Formula; Symmetry; Functional; Calculated bandgap [eV]
Au3Zn; Pm-3m, No. 221; r2SCAN; 0.00